Simulation summary

4-atom Ru nucleus on low-cristobalite SiO$_{2}$(101) covered with 4.9 Si-CH$_{3}$ moieties per nm², lowest form found, unreacted with the surface / HSE06+D3(BJ)//r²SCAN+rVV10 (remark: the same calculation in r2SCAN+rVV10 missed its lab check; rests on an intact structure that is metastable against reacting with the surface) / energy gain per atom on clustering of isolated adatoms (positive if clustering is favorable): 1.78 eV / binding energy per atom relative to free atoms (positive = bound): 2.38 eV / energy required to break up into separate 2- and 2-atom clusters on the surface: 4.01 eV
a 2-atom Cu cluster on bare WC(0001), ending in W, lowest form found, unreacted with the surface / r²SCAN+rVV10 (remark: this method missed its lab check) / energy gain per atom on clustering of isolated adatoms (positive if clustering is favorable): 0.01 eV / energy to remove one atom from the cluster as an isolated adatom: 0.01 eV / E$_{form}$ per atom (vs. bulk metal): 0.31 eV / binding energy per atom relative to free atoms (positive = bound): 3.83 eV